Relaxed structures from a DFT study of these cases:
- tetrakis(dimethylamido)hafnium adsorbed on a full inhibitor layer of (dimethylamino)dimethyl(octyl)silane (bound by SiMe2(nOct)(NMe2) → SiC12H28N* + ½ H2; 1.9 per nm²) on bare Ru(0001)
- the reaction Hf(NMe2)4 → C8H23HfN4* + H* (by C-H scission; Hf(NMe2)4 = tetrakis(dimethylamido)hafnium) at a full inhibitor layer of (dimethylamino)dimethyl(octyl)silane (bound by SiMe2(nOct)(NMe2) → SiC12H28N* + ½ H2; 1.9 per nm²) on bare Ru(0001)
- the reaction [C12H28NSi]* + Hf(NMe2)4 → NMe2* + [C12H28NSi]Hf(NMe2)3* (Hf(NMe2)4 = tetrakis(dimethylamido)hafnium) at a full inhibitor layer of (dimethylamino)dimethyl(octyl)silane (bound by SiMe2(nOct)(NMe2) → SiC12H28N* + ½ H2; 1.9 per nm²) on bare Ru(0001)
- the reaction Hf(NMe2)4 → Hf(NMe2)3* + NMe2* (Hf(NMe2)4 = tetrakis(dimethylamido)hafnium) at a full inhibitor layer of (dimethylamino)dimethyl(octyl)silane (bound by SiMe2(nOct)(NMe2) → SiC12H28N* + ½ H2; 1.9 per nm²) on bare Ru(0001)
- tetrakis(dimethylamido)hafnium adsorbed on a full inhibitor layer of (dimethylamino)dimethyl(octyl)silane (bound by SiMe2(nOct)(NMe2) → SiC12H28N* + ½ H2; 1.9 per nm²), less one molecule per cell, on bare Ru(0001)
- the reaction Hf(NMe2)4 → C8H23HfN4* + H* (by C-H scission; Hf(NMe2)4 = tetrakis(dimethylamido)hafnium) at a full inhibitor layer of (dimethylamino)dimethyl(octyl)silane (bound by SiMe2(nOct)(NMe2) → SiC12H28N* + ½ H2; 1.9 per nm²), less one molecule per cell, on bare Ru(0001)
- the reaction Hf(NMe2)4 → Hf(NMe2)3* + NMe2* (Hf(NMe2)4 = tetrakis(dimethylamido)hafnium) at a full inhibitor layer of (dimethylamino)dimethyl(octyl)silane (bound by SiMe2(nOct)(NMe2) → SiC12H28N* + ½ H2; 1.9 per nm²), less one molecule per cell, on bare Ru(0001)
- the reaction [C11H26NSi]* + Hf(NMe2)4 → NMe2* + [C11H26NSi]Hf(NMe2)3* (Hf(NMe2)4 = tetrakis(dimethylamido)hafnium) at a full inhibitor layer of (dimethylamino)dimethyl(octyl)silane (bound by SiMe2(nOct)(NMe2) → SiC12H28N* + ½ H2; 1.9 per nm²), less one molecule per cell, on bare Ru(0001)

They can include metastable forms and reference structures, such as a clean host or a free molecule. Learned potentials proposed many of the starting structures, and made any amorphous part.

A slab (C44H108HfN7Ru100Si3), relaxed in r2SCAN+rVV10 with the first 50 atoms held:
263
Lattice="13.485 0 0 -6.7425 11.6784 0 0 0 32.5" pbc="T T F"
Ru 0 1.557 6
Ru 2.697 1.557 6
Ru 5.394 1.557 6
Ru 8.091 1.557 6
Ru 10.788 1.557 6
Ru -1.349 3.893 6
Ru 1.348 3.893 6
Ru 4.045 3.893 6
Ru 6.742 3.893 6
Ru 9.439 3.893 6
Ru -2.697 6.229 6
Ru 0 6.229 6
Ru 2.697 6.229 6
Ru 5.394 6.229 6
Ru 8.091 6.229 6
Ru -4.046 8.564 6
Ru -1.349 8.564 6
Ru 1.348 8.564 6
Ru 4.045 8.564 6
Ru 6.742 8.564 6
Ru -5.394 10.9 6
Ru -2.697 10.9 6
Ru 0 10.9 6
Ru 2.697 10.9 6
Ru 5.394 10.9 6
Ru 1.348 0.779 8.126
Ru 4.045 0.779 8.126
Ru 6.742 0.779 8.126
Ru 9.439 0.779 8.126
Ru 12.136 0.779 8.126
Ru 0 3.114 8.126
Ru 2.697 3.114 8.126
Ru 5.394 3.114 8.126
Ru 8.091 3.114 8.126
Ru 10.788 3.114 8.126
Ru -1.349 5.45 8.126
Ru 1.348 5.45 8.126
Ru 4.045 5.45 8.126
Ru 6.742 5.45 8.126
Ru 9.439 5.45 8.126
Ru -2.697 7.786 8.126
Ru 0 7.786 8.126
Ru 2.697 7.786 8.126
Ru 5.394 7.786 8.126
Ru 8.091 7.786 8.126
Ru -4.046 10.121 8.126
Ru -1.349 10.121 8.126
Ru 1.348 10.121 8.126
Ru 4.045 10.121 8.126
Ru 6.742 10.121 8.126
Ru 5.391 1.565 10.195
Ru 10.79 1.552 10.25
Ru 1.339 3.895 10.24
Ru 6.743 3.885 10.243
Ru 9.444 3.892 10.241
Ru 2.696 6.228 10.228
Ru 5.392 6.234 10.249
Ru 8.093 6.228 10.24
Ru -1.363 8.572 10.246
Ru 1.363 8.567 10.235
Ru 4.063 8.565 10.234
Ru 2.702 10.888 10.241
Ru 5.381 10.89 10.23
Ru -0.008 1.55 10.262
Ru 2.715 1.555 10.269
Ru 8.097 1.551 10.251
Ru -1.339 3.897 10.257
Ru 4.016 3.885 10.256
Ru -2.699 6.233 10.26
Ru 0 6.207 10.255
Ru 6.741 8.549 10.25
Ru -4.044 8.567 10.268
Ru -5.379 10.905 10.25
Ru -2.688 10.922 10.288
Ru -0.016 10.901 10.259
Ru 12.105 0.744 12.285
Ru 1.374 0.775 12.285
Ru 6.782 0.791 12.307
Ru 9.441 0.776 12.29
Ru 2.681 3.137 12.305
Ru 8.143 3.127 12.296
Ru 10.745 3.097 12.274
Ru 5.39 3.206 12.331
Ru 4.071 5.395 12.298
Ru 6.751 5.403 12.279
Ru 9.396 5.446 12.287
Ru -2.74 7.78 12.288
Ru 0.02 7.794 12.272
Ru 2.632 7.777 12.316
Ru 8.12 7.768 12.281
Ru -4.066 10.109 12.32
Ru 6.742 10.117 12.286
Ru 1.389 10.157 12.28
Ru -0.012 3.051 12.363
Ru -1.408 5.442 12.36
Ru 5.386 7.724 12.378
Ru -1.347 10.071 12.388
Ru 4.072 10.097 12.375
Ru 4.035 0.771 12.546
Ru 1.336 5.45 12.522
C 5.448 1.748 13.709
C 1.419 7.081 13.805
H 6.492 1.21 14.019
H 0.36 7.596 14.029
H -2.255 5.739 14.139
C 5.395 10.432 14.098
H 6.559 10.354 14.137
Si 0.254 4.743 14.52
H 5.231 11.43 14.541
N -0.121 2.949 14.564
H 6.999 6.069 14.606
H -4.656 9.694 14.648
N -1.369 10.052 14.62
H 0.851 1.092 14.695
H 5.266 2.203 14.685
H 11.237 2.997 14.69
N 5.457 7.511 14.702
Si -2.677 11.361 14.674
H 4.785 5.506 14.759
H 1.751 7.083 14.844
H 7.581 7.735 14.79
H -2.685 8.38 14.762
H 1.922 2.499 14.852
C -1.455 5.484 14.899
H 3.508 6.726 14.919
H 0.653 9.575 14.91
H 0.335 11.304 14.889
H 11.985 1.448 15.066
C 0.936 2.11 15.112
C 6.796 7.034 15.095
H 9.38 1.405 15.241
C -1.384 2.527 15.173
H 8.092 3.604 15.152
C 4.523 6.48 15.2
H -0.991 8.098 15.207
H 2.596 9.05 15.163
C -0.057 10.347 15.22
C -1.807 8.812 15.258
C -4.215 10.442 15.323
H -1.292 6.423 15.414
Si 5.041 9.151 15.389
H -4.991 11.185 15.509
H -1.989 4.823 15.584
H 2.238 5.147 15.986
C 3.284 9.22 15.99
H 3.74 2.511 16.067
H 5.66 0.828 16.244
H 0.853 2.04 16.206
H 6.93 2.743 16.187
H -1.403 2.766 16.247
C 7.846 3.354 16.2
C 1.169 5.022 16.19
H 6.858 6.876 16.18
C 4.605 0.538 16.302
C 9.205 1.373 16.332
H 4.592 6.381 16.295
H -2.04 8.983 16.318
H -3.993 9.944 16.274
H -0.117 10.332 16.318
H 9.22 6.036 16.382
H 3.095 10.229 16.372
H 8.356 0.688 16.494
H 0.674 7.117 16.559
H 7.591 4.299 16.707
H 7.16 8.975 16.664
H 10.088 0.937 16.809
C 3.803 1.718 16.826
H 1.093 4.092 16.766
H 3.08 8.51 16.795
N 8.937 2.68 16.878
H -2.972 7.097 16.944
C 6.152 9.325 16.903
H 6.866 11.359 16.907
H 2.769 1.41 17.017
H -2.173 11.41 17.047
C 0.676 6.16 17.093
C 9.608 6.56 17.261
H -0.371 5.984 17.373
H 8.871 7.323 17.565
H 5.763 8.609 17.644
C 6.312 10.689 17.575
H 5.342 11.173 17.748
H 3.314 4.146 17.819
H 5.391 2.694 17.894
C 4.381 2.322 18.102
H 2.517 6.65 18.089
H -0.247 2.71 18.34
N 9.907 5.642 18.335
H -0.429 8.384 18.26
H -0.959 4.321 18.438
C 1.514 6.295 18.361
H 1.173 9.075 18.404
Hf 9.57 3.636 18.545
H 5.084 5.592 18.484
H -2.404 9.328 18.528
C 3.507 3.445 18.638
H 1.891 0.327 18.768
H 1.658 5.298 18.786
H 7.817 9.754 18.797
H 4.5 1.537 18.86
H 2.529 3.027 18.912
C 7.064 10.546 18.903
H -0.597 11.079 18.862
H 7.378 1.521 19.043
C -0.871 3.368 18.965
C 0.394 8.542 18.966
H -2.041 6.851 19.136
H -3.084 10.855 19.085
N 11.304 2.816 19.228
H 6.82 7.408 19.189
H 0.365 0.993 19.289
H 6.168 4.452 19.267
C 1.018 0.126 19.402
C 5.289 5.085 19.438
C -2.959 6.332 19.45
C 0.91 7.19 19.441
C -2.419 10.035 19.362
H 11.768 0.772 19.606
H 6.364 10.182 19.667
C -1.025 10.538 19.714
C 4.083 4.229 19.813
H -0.31 3.549 19.897
H 0.076 6.656 19.914
H -3.623 7.09 19.892
C 7.429 1.959 20.043
C 11.336 1.654 20.095
N 8.296 3.116 20.054
H 7.751 6.196 20.054
C 6.913 6.889 20.147
C -0.083 9.41 20.129
H 3.303 4.883 20.22
H -2.676 5.628 20.241
H 1.652 7.345 20.234
H -2.866 9.517 20.215
H 6.401 2.212 20.345
H 10.323 1.393 20.41
C 5.635 6.137 20.486
H -1.106 11.268 20.526
H 4.355 3.545 20.627
H 4.798 6.839 20.582
H 0.789 9.819 20.649
H 3.192 1.24 20.67
H 7.782 1.178 20.738
C 1.446 0.018 20.86
H 7.165 7.64 20.9
H -0.602 8.774 20.859
H 11.933 1.848 21
H -4.749 10.759 21.014
H 1.765 2.125 21.166
C 2.311 1.185 21.319
C 8.356 3.711 21.37
H 9.024 4.577 21.383
H 5.737 5.655 21.464
H -6.199 11.624 21.477
H 7.368 4.057 21.709
H 8.725 2.995 22.121
C 2.766 1.097 22.773
H 3.315 0.16 22.921
H 3.48 1.903 22.97
H 1.044 2.101 23.624
H 0.937 0.343 23.688
C 1.623 1.187 23.778
H 1.997 1.197 24.803

A slab (C44H108HfN7Ru100Si3), relaxed in r2SCAN+rVV10 with the first 50 atoms held:
263
Lattice="13.485 0 0 -6.7425 11.6784 0 0 0 32.5" pbc="T T F"
Ru 0 1.557 6
Ru 2.697 1.557 6
Ru 5.394 1.557 6
Ru 8.091 1.557 6
Ru 10.788 1.557 6
Ru -1.349 3.893 6
Ru 1.348 3.893 6
Ru 4.045 3.893 6
Ru 6.742 3.893 6
Ru 9.439 3.893 6
Ru -2.697 6.229 6
Ru 0 6.229 6
Ru 2.697 6.229 6
Ru 5.394 6.229 6
Ru 8.091 6.229 6
Ru -4.046 8.564 6
Ru -1.349 8.564 6
Ru 1.348 8.564 6
Ru 4.045 8.564 6
Ru 6.742 8.564 6
Ru -5.394 10.9 6
Ru -2.697 10.9 6
Ru 0 10.9 6
Ru 2.697 10.9 6
Ru 5.394 10.9 6
Ru 1.348 0.779 8.126
Ru 4.045 0.779 8.126
Ru 6.742 0.779 8.126
Ru 9.439 0.779 8.126
Ru 12.136 0.779 8.126
Ru 0 3.114 8.126
Ru 2.697 3.114 8.126
Ru 5.394 3.114 8.126
Ru 8.091 3.114 8.126
Ru 10.788 3.114 8.126
Ru -1.349 5.45 8.126
Ru 1.348 5.45 8.126
Ru 4.045 5.45 8.126
Ru 6.742 5.45 8.126
Ru 9.439 5.45 8.126
Ru -2.697 7.786 8.126
Ru 0 7.786 8.126
Ru 2.697 7.786 8.126
Ru 5.394 7.786 8.126
Ru 8.091 7.786 8.126
Ru -4.046 10.121 8.126
Ru -1.349 10.121 8.126
Ru 1.348 10.121 8.126
Ru 4.045 10.121 8.126
Ru 6.742 10.121 8.126
Ru 5.391 1.563 10.195
Ru 1.339 3.896 10.242
Ru 6.741 3.884 10.244
Ru 9.445 3.892 10.241
Ru 2.696 6.226 10.227
Ru 5.392 6.233 10.25
Ru 8.091 6.227 10.239
Ru 6.74 8.549 10.249
Ru 1.362 8.566 10.234
Ru 4.065 8.565 10.229
Ru -5.38 10.907 10.248
Ru 2.701 10.889 10.239
Ru 5.381 10.891 10.225
Ru -0.009 1.551 10.266
Ru 2.716 1.554 10.269
Ru 8.097 1.551 10.252
Ru 10.791 1.553 10.252
Ru -1.338 3.896 10.257
Ru 4.017 3.885 10.26
Ru -2.7 6.233 10.258
Ru 0.001 6.209 10.256
Ru -4.045 8.568 10.266
Ru -1.362 8.573 10.251
Ru -2.687 10.924 10.289
Ru -0.017 10.899 10.26
Ru 12.104 0.741 12.293
Ru 1.375 0.774 12.286
Ru 6.787 0.782 12.308
Ru 9.438 0.778 12.291
Ru 2.683 3.139 12.308
Ru 8.144 3.126 12.296
Ru 10.747 3.094 12.274
Ru 5.394 3.201 12.333
Ru 4.071 5.395 12.299
Ru 6.746 5.403 12.278
Ru 9.39 5.447 12.284
Ru -2.743 7.787 12.287
Ru 0.027 7.801 12.278
Ru 2.638 7.775 12.307
Ru 8.118 7.771 12.281
Ru -4.071 10.112 12.313
Ru 6.745 10.118 12.283
Ru 1.388 10.156 12.281
Ru -0.011 3.055 12.366
Ru -1.408 5.443 12.358
Ru 5.386 7.728 12.378
Ru -1.356 10.076 12.398
Ru 4.063 10.096 12.362
Ru 1.33 5.45 12.53
Ru 4.033 0.766 12.558
C 5.468 1.728 13.703
C 1.445 7.083 13.801
H 6.507 1.167 14.017
H 0.397 7.609 14.042
H -2.297 5.803 14.066
H 6.549 10.4 14.126
C 5.384 10.478 14.065
Si 0.212 4.784 14.526
H 5.21 11.482 14.492
N -0.073 2.979 14.577
H 7.073 6.184 14.626
H 1.039 1.201 14.716
H 5.311 2.192 14.678
H 11.294 2.832 14.736
N 5.473 7.564 14.697
H -2.843 8.436 14.709
H -4.745 9.815 14.714
N -1.447 10.046 14.651
Si -2.713 11.401 14.718
H 2.006 2.684 14.828
C -1.548 5.452 14.846
H 4.888 5.538 14.836
H 1.809 7.081 14.827
H 7.584 7.876 14.773
H 3.555 6.7 14.933
H 0.546 9.487 14.994
H 0.298 11.227 14.972
C 1.054 2.229 15.114
H 8.427 3.512 15.093
C 6.832 7.147 15.096
H -1.153 8.032 15.058
H 2.57 9.073 15.105
H 12.193 1.401 15.223
C -1.284 2.491 15.242
C 4.579 6.515 15.234
C -1.927 8.779 15.207
C -0.141 10.285 15.288
H -2.124 4.71 15.397
Si 5.014 9.202 15.359
C -4.256 10.517 15.401
H -1.451 6.334 15.471
H 9.637 1.458 15.676
H -4.999 11.274 15.66
H 7.035 2.77 15.898
C 3.251 9.252 15.936
H 3.964 2.663 15.998
C 7.924 3.397 16.071
H 2.133 5.147 16.102
H 0.997 2.176 16.21
C 1.044 5.123 16.235
H 6.901 7.016 16.185
C 4.601 0.61 16.328
H 5.68 0.791 16.27
H -1.311 2.805 16.297
H 4.642 6.473 16.333
H 0.623 7.263 16.342
H -2.122 8.865 16.287
H -4.004 9.975 16.32
H 3.048 10.257 16.321
H 7.578 4.388 16.385
H -0.232 10.269 16.384
H 8.364 0.78 16.694
C 9.216 1.481 16.695
H 3.059 8.535 16.737
H 7.127 9.163 16.665
H 6.504 11.563 16.682
C 3.937 1.904 16.792
H 0.847 4.252 16.874
H 9 7.082 16.908
C 6.096 9.455 16.884
H 2.877 1.73 17
H -3.324 5.767 17.02
C 0.577 6.376 16.986
N 8.801 2.816 17.073
H -2.262 11.532 17.118
H -0.477 6.267 17.249
H 9.966 1.095 17.391
C 6.135 10.873 17.451
H 4.41 4.573 17.616
C 9.584 6.479 17.621
H 5.749 8.761 17.665
H 5.129 11.225 17.713
H 5.682 2.491 17.911
C 4.593 2.476 18.046
H -1.613 4.567 18.006
H 2.437 6.617 18.033
H -3.184 7.157 18.114
H 1.39 8.829 18.107
H -1.009 8.154 18.226
C 1.365 6.685 18.253
H 1.102 1.261 18.355
C 4.124 3.878 18.415
H -5.484 10.491 18.446
H 3.027 3.908 18.456
N 8.734 5.79 18.572
H 7.219 7.263 18.611
C 7.041 10.972 18.675
Hf 9.097 3.792 18.84
C 1.058 8.069 18.826
H 4.405 1.794 18.886
H -0.491 3.515 18.871
H -2.692 9.896 18.871
H -0.256 10.441 18.894
C -1.365 4.172 18.997
H 1.166 5.909 19.003
C 0.55 0.721 19.137
C -0.415 8.319 19.132
H -0.409 1.241 19.242
H 7.301 1.189 19.315
C 7.887 6.713 19.291
H 4.553 6.478 19.425
H 6.6 10.389 19.495
N 10.987 3.478 19.57
H -1.039 5.025 19.616
C -0.68 9.738 19.622
H 5.8 4.33 19.676
C 4.705 4.352 19.742
H 1.651 8.229 19.735
H 8.47 7.469 19.841
C -2.16 10.062 19.818
H -0.768 7.585 19.866
H 2.242 2.685 20.036
H 7.26 6.183 20.01
H -2.262 11.13 20.037
C 4.236 5.735 20.171
H 3.141 5.761 20.175
H 2.248 0.197 20.341
C 7.256 1.673 20.293
N 7.929 2.951 20.256
C 1.33 0.791 20.443
H 4.439 3.629 20.523
H 6.196 1.779 20.566
H -0.141 9.912 20.562
H -2.814 8.183 20.703
H 12.092 2.16 20.814
C 1.705 2.207 20.862
C 11.298 2.918 20.869
C -2.828 9.253 20.923
H 7.719 0.999 21.031
H 0.795 2.799 21.016
H -3.871 9.548 21.054
H 0.741 0.307 21.231
H 4.602 8.296 21.206
H 10.418 2.438 21.3
C 7.887 3.634 21.533
H 8.456 4.573 21.494
C 4.735 6.16 21.546
H -1.838 3.689 21.576
H 5.83 6.125 21.572
H 6.859 3.887 21.829
C 4.261 7.554 21.933
H -2.316 9.401 21.877
H 3.498 1.727 21.954
H 3.169 7.6 21.962
C 2.563 2.277 22.123
H 8.324 3.023 22.338
H 2.85 3.319 22.298
H 4.395 5.431 22.291
H 4.633 7.853 22.915
H 1.679 0.663 23.29
C 1.87 1.734 23.368
H 0.909 2.231 23.523
H 2.477 1.895 24.261

A slab (C36H84N3Ru100Si3), relaxed in r2SCAN+rVV10 with the first 50 atoms held:
226
Lattice="13.485 0 0 -6.7425 11.6784 0 0 0 30" pbc="T T F"
Ru 0 1.557 6
Ru 2.697 1.557 6
Ru 5.394 1.557 6
Ru 8.091 1.557 6
Ru 10.788 1.557 6
Ru -1.349 3.893 6
Ru 1.348 3.893 6
Ru 4.045 3.893 6
Ru 6.742 3.893 6
Ru 9.439 3.893 6
Ru -2.697 6.229 6
Ru 0 6.229 6
Ru 2.697 6.229 6
Ru 5.394 6.229 6
Ru 8.091 6.229 6
Ru -4.046 8.564 6
Ru -1.349 8.564 6
Ru 1.348 8.564 6
Ru 4.045 8.564 6
Ru 6.742 8.564 6
Ru -5.394 10.9 6
Ru -2.697 10.9 6
Ru 0 10.9 6
Ru 2.697 10.9 6
Ru 5.394 10.9 6
Ru 1.348 0.779 8.126
Ru 4.045 0.779 8.126
Ru 6.742 0.779 8.126
Ru 9.439 0.779 8.126
Ru 12.136 0.779 8.126
Ru 0 3.114 8.126
Ru 2.697 3.114 8.126
Ru 5.394 3.114 8.126
Ru 8.091 3.114 8.126
Ru 10.788 3.114 8.126
Ru -1.349 5.45 8.126
Ru 1.348 5.45 8.126
Ru 4.045 5.45 8.126
Ru 6.742 5.45 8.126
Ru 9.439 5.45 8.126
Ru -2.697 7.786 8.126
Ru 0 7.786 8.126
Ru 2.697 7.786 8.126
Ru 5.394 7.786 8.126
Ru 8.091 7.786 8.126
Ru -4.046 10.121 8.126
Ru -1.349 10.121 8.126
Ru 1.348 10.121 8.126
Ru 4.045 10.121 8.126
Ru 6.742 10.121 8.126
Ru 5.391 1.564 10.194
Ru 8.097 1.55 10.248
Ru 1.339 3.895 10.241
Ru 6.741 3.885 10.243
Ru 9.443 3.893 10.24
Ru 2.696 6.227 10.23
Ru 8.092 6.228 10.241
Ru 6.741 8.548 10.249
Ru 1.363 8.565 10.238
Ru 4.063 8.563 10.232
Ru -5.379 10.907 10.249
Ru 2.701 10.887 10.238
Ru 5.379 10.89 10.223
Ru -0.01 1.55 10.264
Ru 2.716 1.555 10.27
Ru 10.791 1.552 10.25
Ru -1.338 3.896 10.255
Ru 4.017 3.885 10.259
Ru -2.699 6.234 10.259
Ru 0.002 6.209 10.257
Ru 5.392 6.234 10.251
Ru -4.044 8.568 10.269
Ru -1.361 8.572 10.252
Ru -2.687 10.923 10.29
Ru -0.017 10.898 10.259
Ru 12.103 0.736 12.289
Ru 1.373 0.777 12.284
Ru 6.786 0.786 12.304
Ru 9.436 0.778 12.285
Ru 2.684 3.141 12.308
Ru 8.143 3.127 12.291
Ru 10.742 3.094 12.271
Ru 5.394 3.204 12.335
Ru 4.073 5.397 12.3
Ru 6.749 5.402 12.28
Ru 9.392 5.444 12.285
Ru -2.739 7.784 12.289
Ru 0.025 7.798 12.281
Ru 2.637 7.772 12.318
Ru 8.117 7.768 12.282
Ru -4.067 10.113 12.317
Ru 6.742 10.118 12.277
Ru 1.389 10.155 12.281
Ru -0.018 3.053 12.361
Ru -1.404 5.442 12.355
Ru 5.392 7.73 12.382
Ru -1.352 10.079 12.397
Ru 4.06 10.094 12.365
Ru 1.337 5.444 12.534
Ru 4.037 0.777 12.551
C 5.471 1.733 13.709
C 1.438 7.072 13.815
H 6.513 1.176 14.011
H 0.387 7.595 14.047
H -2.268 5.734 14.076
H 6.543 10.374 14.114
C 5.379 10.487 14.058
Si 0.25 4.742 14.531
H 5.24 11.502 14.475
N -0.127 2.95 14.567
H -4.719 9.776 14.613
H 0.85 1.095 14.663
H 5.326 2.198 14.687
H 11.234 2.989 14.713
H 7.113 6.235 14.678
N 5.503 7.602 14.713
H 7.61 7.936 14.747
H -2.768 8.427 14.721
N -1.429 10.086 14.652
Si -2.723 11.415 14.699
H 1.921 2.502 14.82
H 1.792 7.068 14.847
C -1.476 5.486 14.855
H 4.938 5.57 14.852
H 3.595 6.721 14.952
H 0.581 9.569 14.966
H 0.295 11.303 14.976
H 11.987 1.459 15.132
C 0.94 2.108 15.092
C 6.872 7.213 15.113
H -1.078 8.105 15.144
C -1.382 2.54 15.203
C -1.885 8.823 15.237
H 2.575 8.995 15.171
C 4.622 6.544 15.251
C -0.122 10.347 15.28
C -4.265 10.49 15.316
H -1.34 6.433 15.36
Si 5.019 9.229 15.378
H -2.034 4.832 15.525
H -5.034 11.228 15.551
H 3.792 2.627 15.889
C 3.262 9.252 15.976
H 2.183 5.193 16.074
H 0.879 2.022 16.186
C 1.112 5.035 16.237
H 6.964 7.132 16.205
H -4.033 9.947 16.238
C 4.534 0.625 16.324
H 5.619 0.763 16.283
H -1.382 2.812 16.27
H 4.689 6.503 16.348
H -2.116 8.94 16.306
H 3.026 10.273 16.295
H 0.484 7.102 16.433
H -0.203 10.312 16.376
H 7.168 9.395 16.586
H 12.799 0.018 16.693
C 3.925 1.962 16.753
H 1.037 4.114 16.83
H 3.105 8.585 16.828
C 6.124 9.541 16.878
C 0.519 6.193 17.048
H -2.37 11.563 17.122
H 2.922 1.813 17.169
H 5.812 2.781 17.339
H 4.072 4.627 17.271
H -0.522 5.961 17.286
C 5.996 10.941 17.487
H 5.921 8.783 17.647
C 4.808 2.679 17.773
H 5.009 11.071 17.949
H -5.42 11.096 18.034
H 2.329 6.566 18.148
C 4.31 4.06 18.178
H -1.216 7.84 18.177
H 1.138 8.688 18.157
H 0.262 1.697 18.262
C 1.251 6.553 18.337
H 6.248 4.955 18.414
H -2.964 9.56 18.507
C -6.398 11.24 18.511
H 4.521 6.789 18.574
H 4.929 2.047 18.663
H 3.368 3.975 18.731
C 0.821 7.921 18.876
H -0.592 10.202 18.864
C 5.329 4.838 19.003
C 0.274 0.97 19.086
H 1.085 5.775 19.093
C -0.681 8.074 19.104
H 7.035 10.506 19.325
H 2.382 1.14 19.476
C 4.84 6.21 19.451
C -1.077 9.483 19.536
C -2.583 9.743 19.52
H 12.811 1.106 19.62
H 6.754 7.183 19.569
H 1.343 3.407 19.673
H -2.765 10.804 19.721
H -1.016 7.337 19.843
H 1.357 8.137 19.808
H 5.61 4.251 19.886
H 4.978 8.96 19.87
C 1.437 1.297 20.014
H 3.943 6.092 20.071
C 5.883 7.017 20.214
H -3.28 7.833 20.301
C 1.394 2.729 20.533
C -3.374 8.9 20.512
H -4.437 9.148 20.477
H -0.679 9.69 20.538
C 5.34 8.353 20.704
H 1.439 0.588 20.849
H 3.511 2.968 20.837
H 0.466 2.884 21.099
H 6.243 6.429 21.066
H 6.102 8.931 21.231
C 2.586 3.116 21.406
H 4.501 8.204 21.388
H -3.025 9.07 21.534
H 2.533 4.188 21.625
H 2.837 1.275 22.541
C 2.662 2.338 22.715
H 1.73 2.433 23.278
H 3.473 2.704 23.347
